Si on Al's site next to a vacancy of Al in α-Al2O3 [R-3c] (charge +1, spin 3/2, about C3 symmetry, nucleus: Al with 6 O at 1.82 to 2.00 Å, 1.93 Å from the atom with the most spin, mean of 3 alike) was studied in HSE06 hybrid DFT (remark: the ground state is unsure; the isotropic part lacks core polarization), where its smallest-magnitude principal component of A(²⁷Al) equals -7.33 MHz, its intermediate-magnitude principal value of the ²⁷Al hyperfine tensor equals -8.62 MHz and its aluminum-27 A-tensor principal value with the largest magnitude equals -8.79 MHz.

A nitrogen–aluminum divacancy in wurtzite aluminum nitride (charge +3, spin 3/2, about Cs symmetry, nucleus: Al with 4 N at 1.87 to 1.89 Å, 1.89 Å from the atom with the most spin, mean of 2 alike, the higher in isotropic coupling's size of 2 such) was studied in HSE06 hybrid DFT (remark: a state with opposed spins is lower; the ground state is unsure; the isotropic part lacks core polarization), where its smallest-magnitude principal component of A(²⁷Al) equals -9.06 MHz, its intermediate-magnitude principal value of the ²⁷Al hyperfine tensor equals -9.80 MHz and its aluminum-27 A-tensor principal value with the largest magnitude equals -10.1 MHz.